MgZn$_{2}$HgS$_{4}$ (#82)
functional: PET-MAD-S 1.6+D3(BJ) (machine-learned potential)
lowest optical phonon at the zone centre (negative if imaginary): 49.71 cm⁻¹

Ti2FeNi9 (P4/mmm)
functional: MACE-MPA-0 (machine-learned potential)
lowest optical phonon at the zone centre (negative if imaginary): 110.4 cm⁻¹

C$_{6}$H$_{3}$Cl$_{2}$NO$_{2}$ (#11)
functional: rVV10
lowest optical phonon at the zone centre (negative if imaginary): 15.61 cm⁻¹

Li3LuAs2 (P-3m1)
functional: hybrid DFT (HSE06)
lowest optical phonon at the zone centre (negative if imaginary): 110.0 cm⁻¹

Lu$_{3}$BiO$_{6}$ (#148)
functional: SevenNet-0 (machine-learned potential)
lowest optical phonon at the zone centre (negative if imaginary): 31.49 cm⁻¹

Rb3NbSeTe3 (R3m)
functional: DFT-PBEsol
lowest optical phonon at the zone centre (negative if imaginary): 36.38 cm⁻¹

C12H12N2Po2 (P-1)
functional: rVV10
lowest optical phonon at the zone centre (negative if imaginary): 43.40 cm⁻¹

Na$_{4}$WO$_{5}$ (#79)
functional: DFT-PBEsol
lowest optical phonon at the zone centre (negative if imaginary): 142.3 cm⁻¹
mean electronic relative permittivity: 3.219
long-wavelength refractive index (mean over directions): 1.794
birefringence (extraordinary less ordinary index): -0.102

MgCdZn$_{2}$Te$_{4}$ (#156)
functional: PET-OMat-S (machine-learned potential)
lowest optical phonon at the zone centre (negative if imaginary): 26.36 cm⁻¹

TaPtSSe$_{3}$ (#156)
functional: rVV10
lowest optical phonon at the zone centre (negative if imaginary): 22.63 cm⁻¹

Zr$_{2}$AlO (#194)
functional: MACE-MPA-0 (machine-learned potential)
remark: doubtful: it relaxed to a cell whose proportions differ from the given one's by over 8%
lowest optical phonon at the zone centre (negative if imaginary): 72.90 cm⁻¹

Ti$_{4}$Fe (#87)
functional: EAM (force field)
lowest optical phonon at the zone centre (negative if imaginary): 140.1 cm⁻¹

silica (SiO$_{2}$) (#141), +1% uniaxial strain along [100]
functional: DFT (r2SCAN)
lowest optical phonon at the zone centre (negative if imaginary): -31.26 cm⁻¹
mean electronic relative permittivity: 1.819
long-wavelength refractive index (mean over directions): 1.349
experiment: unstrained SiO2 (amorphous): electronic permittivity 2.13 (293 K, square of refractive index); unstrained SiO2 (quartz, P3121): refractive index 1.54 (natural)

Pd$_{2}$CuSn (#123), at 4 GPa
functional: DFT (r2SCAN)
lowest optical phonon at the zone centre (negative if imaginary): 102.5 cm⁻¹

LiZrIrSi (#216)
functional: MACE-MPA-0 (machine-learned potential)
lowest optical phonon at the zone centre (negative if imaginary): 144.7 cm⁻¹

InGeS$_{3}$ (#12)
functional: PET-OMat-S+D3(BJ) (machine-learned potential)
lowest optical phonon at the zone centre (negative if imaginary): 34.53 cm⁻¹